Within r2SCAN meta-GGA, tin tungsten oxide (Sn₃W₂O₉) in P1̄ is found to have a K0 of 16 GPa. yttrium copper oxide (Y₃CuO₆) in P1̄ was studied in HSE06 hybrid DFT, where its κph at room temperature along the most thermally conductive direction, from the BTE at the HSE06 level equals 7.24 W/m·K. sodium calcium niobium oxide (Na₂CaNb₄O₈) in Cmce was studied in the Bethe-Salpeter equation (on r²SCAN's bands, from G0W0's gap), with any spin-orbit correction, where its lowest bright exciton energy (incl. any SOC shift) equals 2.14 eV. rhodium palladium germanide (Rh₄Pd₅Ge) in P4/m was studied in r2SCAN meta-GGA, where its volume per atom equals 14.3 A^3/atom. Within r2SCAN meta-GGA, the (120) surface of Cu2ZnBSe3Cl in Pmn21 is found to have a γ_surf of 0.23 J m-2. silver mercury aluminum telluride (AgHg₂AlTe₄) in Pc (temperature: 300, bands: hse06, doping: 19) was studied in Boltzmann transport with scattering in proportion to the density of states (r²SCAN's bands fitted to HSE06's, with spin-orbit coupling), where its thermopower at n = 10¹⁹ cm⁻³ and T = 300 K with a scattering rate proportional to the density of states equals -22 μV/K and its Seebeck coefficient α at nh = 10¹⁹ cm⁻³ and T = 300 K with relaxation time τ ∝ 1/DOS equals 111 μV/K. a hexagonal zinc(II) selenide(213̄0) slab was studied in r2SCAN meta-GGA, where its γ_surf equals 0.38 J m-2. Measurements on ZnSe (F-43m) find a surface energy of 0.6 J/m² ((110) face, fracture energy, fracture experiments). Within r²SCANh, copper tantalum oxide (CuTa₃O₈) in Ibam is found to have an εs of 38.7. Within r²SCAN+rVV10, MgH₂ (magnesium hydride) in P3̄m1 is found to have a calculated electronic band gap of 4.17 eV. 2H-LiTaSe2 in P63/mmc (temperature: 300) was studied in r²SCAN+rVV10, where its κph ∥ c (300 K, BTE, r2SCAN) equals 3.56 W/m·K. cinnabar-type mercuric selenide (temperature: 600, bands: hse06, carriers: electrons, doping: 19) was studied in strained cells' levels (r²SCAN, without spin-orbit coupling), where its electron deformation potential equals 1.6 eV. Within r²SCAN+rVV10, the (101) surface of Y2Ge2O7 in P43212 (remark: perhaps lowered by a distortion) is found to have a γ_surf of 1.39 J m-2. Within the study of a defect (r²SCAN+rVV10, against HSE06's band edges), the point defect Ca_Bi in Bi₂SeS₂ in R3̄m is found to have a defect formation enthalpy at mid-gap EF under the growth conditions most favourable to the defect of 0.49 eV. Within r²SCAN+rVV10, pyrite-type zinc diselenide is found to have a net magnetization of 0.00 μ_B/atom. Within r²SCAN+D4, the (0001) surface plane of lutetium carbide (Lu₃C₂) in P3̄m1 is found to have a γ_surf of 0.69 J m-2. Within HSE06 hybrid DFT, beryllium platinum sulfide (BePt₂S₃) in I4̄m2 is found to have a formation energy from the elements of -0.80 eV/atom. Po₂Te in C2 was studied in optB86b-vdW, where its net magnetization equals 0.00 μ_B/atom. Within r2SCAN meta-GGA, CuBe₄ intermetallic in P2₁/m is found to have a modulus of rigidity (G) of 95 GPa and a Young's modulus of elasticity of 232 GPa. CuHgZnGaTe₄ in I4̄ was studied in HSE06 hybrid DFT, where its formation energy from the elements equals -0.43 eV/atom. body-centered cubic niobium metal was studied in r2SCAN meta-GGA, where its formation energy from the elements equals 0.00 eV/atom. Within HSE06 hybrid DFT, Al₃BC in Pnma is found to have a calculated electronic band gap of 1.01 eV. Within r2SCAN meta-GGA, scandium hafnium nitride (ScHf₃N₄) in R3̄m is found to have an Allen-Dynes logarithmic average frequency ωln calculated with the r2SCAN functional of 26.6 meV, a defect-free London length λL with the r2SCAN functional of 35 nm, a ξ0 (clean limit, r2SCAN) of 103 nm, a r2SCAN superconducting gap anisotropy on the Fermi surface of 53 % and a λ⟨ω²⟩ (r2SCAN) of 1096 meV². lithium lead oxide (Li₂Pb₂O₃) in I2₁3 was studied in HSE06 hybrid DFT, where its ion-clamped dielectric constant equals 5.76, its lowest optical phonon frequency ω_opt(Γ) equals 58 1/cm and its highest Γ-point phonon frequency including LO–TO splitting equals 584 1/cm. lithium calcium palladium antimonide (LiCaPdSb) in F4̄3m was studied in r²SCAN+rVV10, where its net magnetization equals 0.00 μ_B/atom. Within r2SCAN meta-GGA, Hg₂MoO₄ (mercurous molybdate) in P2/c is found to have a net magnetization of 0.00 μ_B/atom. MgMnSi in Pnma was studied in r2SCAN meta-GGA, where its net magnetization equals 0.00 μ_B/atom. Within r2SCAN meta-GGA, a LiAuGe₂Cl₆(101̄0) slab in R3̄ is found to have a γ_surf of 0.04 J m-2. Within r2SCAN meta-GGA, titanium niobium oxide (TiNbO₄) in I4̄m2 (remark: the magnetic order is undecided) is found to have a net magnetization of 0.11 μ_B/atom. PbCu2O3 in Pmmn was studied in r²SCAN+U+rVV10, where its site magnetic moment (max.) equals 0.60 μB, its magnetic polarization J equals 0.00 T and its energy change from FM to the most stable non-FM ordering equals -110 meV per magnetic atom. ordered Sn₀.₅Si₃.₅N₅ in P2₁/m was studied in r2SCAN meta-GGA, where its ρ equals 3.37 g/cc, its energy relative to competing phases equals 67 meV per atom and its cohesive energy per atom equals 5.75 eV/atom. Within r²SCAN+rVV10, the (310) surface of BaTaO3 in Pm-3m is found to have a γ_surf of 1.49 J m-2. Zr(CN₂)₂ in Pbcn was studied in HSE06 hybrid DFT, where its calculated electronic band gap equals 3.71 eV.